Calculated properties

1. O interstitial at SiO2/4H-SiC interfaces on the two polar faces, 0.6 Å into the amorphous SiO2 from interface 2, the C face, (000-1), of 4H-SiC against SiO2, bonded to 1 C + 2 Si at charge +2, bonded to 2 Si at charge -2: r2SCAN (remark: one site in one model; one charge is only metastable; the same calculation in HSE06 missed its lab check) +1/0 CTL referenced to the 4H-SiC VBM -1.19 eV